Mg₂AgZn (Pmmm) | r2SCAN (remark: metallic, and in good metals electrons carry most of the heat) | bulk over shear modulus: 2.29 | longitudinal sound speed: 4.41 km/s | transverse sound speed: 2.32 km/s | mean sound speed: 2.59 km/s | Debye temperature: 296 K | minimum lattice thermal conductivity: 0.74 W/(m K)
LuAm₂TaO₆ (P2₁/c) | r2SCAN | nearest neighbours (Ta–O): 2.01 Å | nearest neighbours (Lu–O): 2.20 Å | nearest neighbours (Am–O): 2.47 Å
BaCaCuF₆ (Imma) | r2SCAN | hole mass (along b): 21 m_e
Sr2IrO4 (I4/mmm) | r2SCAN | states at the Fermi level per eV per atom of its element (Sr 4d): 0.039 | states at the Fermi level per eV per atom of its element (Ir 5d): 1.21 | states at the Fermi level per eV per atom of its element (O 2p): 0.19